Crystal; System; Functional; Remark; Isotropic ¹¹⁵In hyperfine coupling [MHz]; Principal ¹¹⁵In hyperfine value (smallest in size) [MHz]; Principal ¹¹⁵In hyperfine value (middle in size) [MHz]; Principal ¹¹⁵In hyperfine value (largest in size) [MHz]
non-crystalline InGaZnO4 formed by cooling at 3 kelvin per picosecond; "In atom (neighbours O at 2.04, 2.11, 2.20 and 2.27 Å; nearest metal In at 3.09 Å; 2.08 Å from the defect) with the most spin in its sphere at an O vacancy (charge +1; the missing O was bonded to 3 In; nearest metals In at 2.1 Å, In at 2.2 Å, In at 2.3 Å, Zn at 2.9 Å and Ga at 3.4 Å)"; HSE06 on r²SCAN geometries; "not checked against measurements; a learned potential made the glass; this method's Ga and In couplings were 30 to 70% too small in two measured radicals; the isotropic part lacks core polarization; this form is never the stable one in HSE06"; 2753; 2695; 2698; 2865